According to r2SCAN, NbMo (space group Fd-3m) has a volume per atom of 16.6 A^3/atom. At the DD-RSH-CAM level, Cd₂SnO₄ (space group Pbam, #55) (+2.25% uniaxial strain along [001], other dimensions held) shows a calculated bandgap of 2.94 eV. According to GFN1-xTB (tight binding), Ge₇Si (space group Cm, #8) (+6.75% shear strain between [100] and [010]) has an energy difference ΔE with respect to the unstrained lattice of 10.10 meV per atom and a σ_shear of 1.984 GPa. According to PET-OMat-S (machine-learned potential), Ca3Zn3BiAs2H3 (space group R3) has an isotropic shear modulus μ (Hill approximation) of 26.61 GPa, a modulus of elasticity (Hill average) of 67.01 GPa, an elastic stiffness c11 of 101.9 GPa, an elastic stiffness c12 of 41.78 GPa, an elastic stiffness c13 of 24.72 GPa and an elastic stiffness c33 of 56.21 GPa. At the r2SCAN level, NaRa2O6Br (space group Fm-3m) (-1% biaxial strain in the (001) plane) shows a softest optical mode frequency at q = 0 (negative if unstable) of 93.40 cm^-1. At the HISS+SOC level, ZrS2 (space group Pca21) shows a calculated direct gap E_g,dir of 2.409 eV. According to HSE06, Zr₂CoRh (space group P4/mmm, #123) has a volume per atom of 17.2 A^3/atom. According to RPA@r²SCAN, ZrRh₂Ag (space group P4/mmm, #123) has a ΔH_f of -0.51 eV/atom. According to PET-OMat-S (machine-learned potential), HfPtNiSi₂ (space group I4̄m2, #119) has an isotropic shear modulus μ (Hill approximation) of 59.98 GPa, a modulus of elasticity (Hill average) of 161.7 GPa, an elastic stiffness c11 of 221.9 GPa, an elastic stiffness c12 of 139.0 GPa, an elastic stiffness c13 of 148.5 GPa and an elastic stiffness c33 of 295.6 GPa. According to PBEsol, GaAl₃PAs₃ (space group Cm, #8) (-0.5% biaxial strain in the (010) plane) has a calculated bandgap of 1.30 eV. At the r2SCAN level, SrMgIn₂ (space group Fm3̄m, #225) shows a ΔH_f of -0.36 eV/atom. At the r2SCAN level, MgZn₃S₃Te (space group P3m1, #156) (remark: without LO-TO splitting) shows a highest optical phonon frequency at Γ of 397 cm^-1.